LDA gives K2ZrGe2O7 (space group C2/c) a shear modulus of 41 GPa and a Young's modulus of 104 GPa.
r2SCAN predicts that the (001) surface of YWC2 (space group Pnma) has a surface energy of 1.83 J/m2.